According to G0W0 from r2SCAN, Al2Ca3GaGe3KO14 (P1) has a theoretical minimum direct G0W0 band gap without excitonic effects of 6.58 eV.

According to strained cells' levels (r2SCAN, without spin-orbit coupling), Ag3P6SiSn4 (I-42m) (temperature: 900, bands: hse06, carriers: electrons, doping: 19) has an electron DP constant of 1.0 eV.

At the HSE06, on the structure from r2SCAN level, AlF5Sn (P2_1) shows a high-frequency dielectric constant (HSE06) of 2.51.

At the r²SCAN level, delafossite AlAuO2 (R-3m) (temperature: 300) shows a c-axis phonon thermal conductivity κ_ph at T = 300 K (Boltzmann transport equation, r²SCAN meta-GGA) of 34.64 W m-1 K-1.

At the r²SCAN level, the (20-1) surface of CsRbZrTe3 (P21/c) shows a surface energy σ of 0.20 J/m2.

According to HSE06, Se3SnZn (C222_1) has a theoretical band gap of 1.84 eV.

According to HSE06, ZnSnN2 (Pmc21) has a theoretical direct gap E_g^dir of 1.35 eV and a volumetric mass density of 6.56 g/cm³.

At the Ziman's formula (on r2SCAN's electron-phonon coupling, with PBEsol's spin-orbit correction) level, B2Hf4N3 (P-3m1) (spin-orbit: if heavy) shows a (1/ρ)(dρ/dT) of the phonon-limited resistivity at 300 K in r2SCAN with any SOC correction of 0.411 % per K.